Simulation summary

Calculations on orthorhombic NiHoC<sub>2</sub> [Amm2] with DFT-r2SCAN yield a ΔE<sub>f</sub> of -0.47 eV atom⁻¹. Calculations on hexagonal Mo<sub>3</sub>RbTe<sub>3</sub> [P6<sub>3</sub>/m] with DFT-r2SCAN yield a ΔE<sub>f</sub> of -0.60 eV atom⁻¹. Calculations on fergusonite NbSmO<sub>4</sub> with DFT-r2SCAN yield a ΔE<sub>f</sub> of -3.44 eV atom⁻¹. Calculations on TiCoNi2H [P4/mmm] with DFT-r2SCAN yield a ΔE<sub>f</sub> of -0.26 eV atom⁻¹. Calculations on NiAs-type MgTe [P6<sub>3</sub>/mmc] with r2SCAN+rVV10 yield a ΔE<sub>f</sub> of -1.00 eV atom⁻¹. In experiments on MgTe (wurtzite, P63mc), the formation enthalpy is -209.3 kJ/mol (298 K). Calculations on tetragonal SiS<sub>2</sub> [I4<sub>1</sub>22] with DFT-HSE06 yield a ΔE<sub>f</sub> of -0.72 eV atom⁻¹. In experiments on SiS2 (Ibam), the formation enthalpy is -250.6 kJ/mol (298 K). Calculations on hexagonal Mo<sub>5</sub>Sc<sub>4</sub>C<sub>9</sub> [P-6m2] with DFT-r2SCAN yield a ΔE<sub>f</sub> of -0.42 eV atom⁻¹. Calculations on trigonal GaZn<sub>2</sub>Cu<sub>3</sub> [P3m1] with DFT-r2SCAN yield a ΔE<sub>f</sub> of -0.11 eV atom⁻¹. With DFT-r2SCAN, we obtain for hexagonal Li<sub>3</sub>N [P6/mmm] a ΔE<sub>f</sub> of -0.45 eV atom⁻¹. Measurements on it find a formation enthalpy of -164.56 kJ/mol (298 K). Calculations on rhombohedral ScCuO<sub>2</sub> with DFT-HSE06 yield a ΔE<sub>f</sub> of -2.53 eV atom⁻¹. With r2SCAN+U, we obtain for hexagonal Cu1 Dy2 K1 O4 [P6₃/mmc, hexagonal] a ΔE<sub>f</sub> of -2.90 eV atom⁻¹. Calculations on ZrPo2Te3 [Cmcm] with r2SCAN+D4 yield a ΔE<sub>f</sub> of -0.54 eV atom⁻¹.